Simulation summary

We ran r2SCAN on the point defect H_{O} in wurtzite BeO (charge -1, H relaxed off the site, like an interstitial beside a vacancy) and found that its interatomic distance between H and the 5th nearest of the beryllium atoms neighboring it or its starting position is 2.93 Å and its stretching constant k(H–Be) for the 5th nearest Be among atoms neighboring H or its starting site is 0.1 eV/Å².